Computed values

With scalar-relativistic r2SCAN, we obtain for an isolated pair of neutral Sc and Pt atoms (lowest electronic state found) a highest occupied orbital energy (1.3 Å apart) of -2.85 eV, a highest occupied orbital energy (1.4 Å apart) of -3.06 eV, a highest occupied orbital energy (1.5 Å apart) of -3.16 eV, a highest occupied orbital energy (1.6 Å apart) of -3.27 eV, a highest occupied orbital energy (1.8 Å apart) of -3.49 eV and a highest occupied orbital energy (2 Å apart) of -3.73 eV. With scalar-relativistic r2SCAN, we obtain for an isolated system of one neutral chromium atom and one neutral lutetium atom (lowest electronic state identified) a highest occupied orbital energy (0.3 Å apart) of -4.42 eV, a highest occupied orbital energy (0.35 Å apart) of -5.37 eV, a highest occupied orbital energy (0.4 Å apart) of -5.83 eV, a highest occupied orbital energy (0.45 Å apart) of -5.84 eV, a highest occupied orbital energy (0.5 Å apart) of -5.41 eV and a highest occupied orbital energy (0.6 Å apart) of -4.61 eV. With scalar-relativistic r2SCAN, we obtain for an isolated system of one neutral helium atom and one neutral rubidium atom (lowest electronic state identified) a highest occupied orbital energy (1.3 Å apart) of -2.45 eV, a highest occupied orbital energy (1.4 Å apart) of -2.40 eV, a highest occupied orbital energy (1.5 Å apart) of -2.36 eV, a highest occupied orbital energy (1.6 Å apart) of -2.34 eV, a highest occupied orbital energy (1.8 Å apart) of -2.31 eV and a highest occupied orbital energy (2 Å apart) of -2.31 eV. With scalar-relativistic r2SCAN, we obtain for an isolated pair of neutral As and Sn atoms (lowest electronic state found) a highest occupied orbital energy (1.3 Å apart) of -4.21 eV, a highest occupied orbital energy (1.4 Å apart) of -4.64 eV, a highest occupied orbital energy (1.5 Å apart) of -5.04 eV, a highest occupied orbital energy (1.6 Å apart) of -5.40 eV, a highest occupied orbital energy (1.8 Å apart) of -5.99 eV and a highest occupied orbital energy (2 Å apart) of -6.10 eV.